Calculated properties

Compound	Space group	System	Method	Remark	Result
hP12-tungsten diboride	-	substitutional Au impurity at the W site, 1-in-16 replacement	GGA-PBEsol	-	substitution energy E_sub 3.91 eV
In9La2Ca	P4/mmm, tetragonal	neutral In vacancy (site 3 of 4), 24-atom simulation cell, with respect to the elemental phases	r²SCAN	-	formation enthalpy 1.12 eV
CoZrSi	Pnma, orthorhombic	-	DFT-LDA	doubtful: it includes the strain energy of another functional's geometry	formation energy -0.95 eV/atom
fluorite-type Sn2Pt	-	substitutional Cr impurity at the Pt site, 1-in-8 replacement	GGA-PBEsol	-	substitution energy E_sub 2.02 eV
Nb2Ta4C5	C2/m, monoclinic	(110) slab, slab thickness = 13.5 Å	r²SCAN	-	γ_surf 2.96 J/m^2
RuLa	P63/mmc, hexagonal	-	HISS	-	calculated VBM–CBM gap 0.00 eV
Zr5Hf3N8	P-1, triclinic	substitutional C impurity at the N site (site 2 of 4), 1-in-16 replacement	r²SCAN	-	mean density of states in a window of roughly ±0.4 eV centred on EF 0.294 states/eV per atom
Zr3C2O	C2/m, monoclinic	-	HISS	-	calculated VBM–CBM gap 0.00 eV
trinickel boride (Ni3B)	Cmcm, orthorhombic	(100) slab, slab thickness = 6.8 Å	DFT-LDA	-	mean density of states in a window of roughly ±0.2 eV centred on EF 0.945 states/eV per atom
Ga7P3As4	R3m, rhombohedral	neutral As-on-Ga antisite defect (site 1 of 7), 42-atom simulation cell, with respect to the elemental phases	r2SCAN+D4	doubtful: it includes the strain energy of another functional's geometry	formation enthalpy 2.54 eV
Mo3TiS5Se3	P3m1, trigonal	-	HSE06+D3(BJ)	-	mean density of states in a window of roughly ±0.4 eV centred on EF 0.059 states/eV per atom
HfZnN2	R-3m, rhombohedral	(11-20) slab, slab thickness = 13.2 Å	HSE03	-	calculated VBM–CBM gap 2.23 eV